First-principles data

[r2SCAN] In5As3P2 (Cmc21, no. 36): net magnetic moment μ = 0.00 Bohr magnetons per atom
[HSE06] Ag6GeO4(SO4) (I41/amd): net magnetic moment μ = 0.00 Bohr magnetons per atom